According to LAK on r2SCAN geometries, an O atom (bonded to 2 In and 1 Zn; 2.95 Å from the defect) at interstitial H (charge -1; as H on metal; nearest metals In at 1.8 Å, In at 1.9 Å, Zn at 2.6 Å, In at 3.2 Å and Zn at 3.5 Å) in amorphous In-Zn oxide (In:Zn = 2:1) (remark: such values missed their lab check; a learned potential made the glass; usually not the lowest form at this charge) has an electric quadrupole coupling constant C_Q of the O-17 nucleus of 3.30 MHz. At the LAK ΔSCF on r2SCAN geometries level, an In atom (neighbours O at 2.07, 2.14, 2.17 and 2.23 Å; H at 1.97 Å; nearest metal Zn at 3.22 Å; 1.97 Å from the defect) at an O vacancy holding one H (charge +1; as H on metal; the missing O was bonded to 2 In and 1 Ga; nearest metals In at 2.1 Å, In at 2.3 Å, Ga at 2.7 Å, Zn at 3.0 Å and Ga at 3.2 Å) in amorphous indium gallium zinc oxide with an atomic ratio of In:Ga:Zn = 2:1:3 (remark: not checked against measurements; a learned potential made the glass; includes a lasting rearrangement of the glass; without the cell's charged background, about 0.2 eV higher per unit of positive charge) shows an In 3d XPS binding energy shift vs. the mean over In atoms in the defect-free film of 0.55 eV. At the RPBE level, cubic PtAl2 (platinum dialuminide) (Fm-3m, No. 225) (fluorite-type structure, in shear on (110) along [1-10], other stresses relaxed) (remark: the same calculation in r2SCAN missed its lab check; in r2SCAN an instability sets in before the peak; the crystal gives way abruptly) shows an ideal shear strength (ISS) taken as the first peak in true stress of 16.8 GPa. According to HSE06, the Ge_Zr-Ge_Zr complex in monoclinic zirconia (charge -1, spin 1/2, about C1 symmetry, nucleus: Zr with 7 O at 2.05 to 2.27 Å, 3.64 Å from the atom with the most spin) (remark: this charge is never the stable one; the isotropic part lacks core polarization) has an axial hyperfine parameter b of ⁹¹Zr (defined by A∥ = a + 2b) of -1.21 MHz. According to r2SCAN, an O atom (bonded to 2 Ga and 2 Zn at 1.92 to 2.07 Å) in amorphous Ga-Zn oxide (Ga:Zn = 1:2) (defect-free, quenched sample 7) (remark: such values missed their lab check; a learned potential made the glass) has an electric quadrupole coupling constant C_Q of the O-17 nucleus of -2.66 MHz and an asymmetry η_Q of the quadrupole coupling tensor of 0.74. At the rev-vdW-DF2 level, ring adsorbate cyclo[C(CH3)CH(Si)CHCHCH] on ScSi(010) (Sc/Si-terminated, c < a < b) (remark: some starts fell apart, so it may be short-lived) shows a q_ads (Bader) of -0.96 e, a work function change upon adsorption at one adsorbate per 1.16 nm² of 0.05 eV and a highest harmonic vibrational frequency of the adsorbate of 3106 1/cm. At the rev-vdW-DF2 level, an ordered monolayer of the carboxylic acid C11H5F17O2 (R-COOH → RCOO* + ½ H2, R = 1H,1H,2H,2H-perfluorodecyl) on clean Ti(0001) (3.37 molecules per nm², 1 per cell) (remark: r2SCAN+rVV10's magnetism here may be an artefact; a carboxylate has bent over, and binds through its carbon too; without spin, though the layer may be magnetic) shows a n(gauche) for the tail bonds of 0 per cell, an average number of bonds formed with the substrate of 9 per molecule, an avg. bond length, adsorbate O to substrate Ti of 2.12 Å and an avg. bond length, adsorbate C to substrate Ti of 2.38 Å. According to rev-vdW-DF2//r2SCAN+rVV10, the etch step (*N)2(*NH)SiF + HCl(g) + NH3(g) → (*N)2SiClF···*NH2 + NH3(g) (HCl adding across the Si-N back bond (to *NH), with NH3 as the proton's relay) on β-phase Si3N4 (0001) surface functionalized with NH2 at 6.0 groups/nm² and NH at 6.0 groups/nm² (1.50 nm² cell) (remark: r2SCAN+rVV10 missed its lab check on barriers; a higher saddle may lie on the way; a proton is already shared or passed in the adsorbed state; the saddle covers only a later part of the step) has an activation energy from the adsorbed state of 2.77 eV. At the HSE06 on r2SCAN geometries level, an O atom (bonded to 3 In and 1 Zn at 2.00 to 2.25 Å) in amorphous indium gallium zinc oxide with an atomic ratio of In:Ga:Zn = 5:1:3 (defect-free, quenched sample 5) (remark: such values missed their lab check; a learned potential made the glass) shows an electric quadrupole coupling constant C_Q of the O-17 nucleus of 5.05 MHz. According to transition-state theory on HSE06-D3(BJ)//r2SCAN+rVV10 with a CCSD(T) cluster correction, the reaction O-SiH(OH)2* + H2O → O-Si(OH)3* + H2 (co-reactant's ligand exchange; following O-H* + SiH(NMe2)3 → O-SiH(NMe2)2* + HNMe2 and then O-SiH(NMe2)2* + H2O → O-SiH(NMe2)(OH)* + HNMe2 and then O-SiH(NMe2)(OH)* + H2O → O-SiH(OH)2* + HNMe2; the grafted Si is bonded to one O of the surface) on (101) face of α-cristobalite (SiO2) bearing 4.9 single silanols (≡Si–OH) per square nanometre (1.63 nm² cell) (remark: r2SCAN+rVV10 missed its lab check on barriers; a higher saddle may lie on the way) has a common logarithm of the rate coefficient in s⁻¹ for reaction from the adsorbed state at T = 300 °C of -4.5 and a common logarithm of the rate coefficient in s⁻¹ for reaction from the adsorbed state at T = 400 °C of -2.0. At the HSE06 level, regular Si-Si bond + 2 H, near the SiO2/Si0.75Ge0.25(001) interface (Si0.75Ge0.25 strained to Si) (1.5 Å into the Si0.75Ge0.25 from interface 1) (remark: one site in one model; this method missed its lab check) shows an A_iso(73Ge) of the atom with the highest spin population, q = +1 of -120.1 MHz. At the PBEsol level, the band of the antisymmetric Zn-O stretch of O bonded to Hf and two Zn (one mode per cell) at the reacting site after the step O-H* + O-HfCl3* → (O)2HfCl2* + HCl (earlier: HfCl4 binds at O-H and loses Cl as HCl) on amorphous InGaZnO4 with 6.9 OH per nm² (1.2 nm² cell) (remark: not checked against measurements; one small patch, and a learned potential made the glass; the product may have lower forms; less sure, as it couples to atoms that were held) shows an IR intensity per cell with the field normal to the surface of 0.5 km/mol.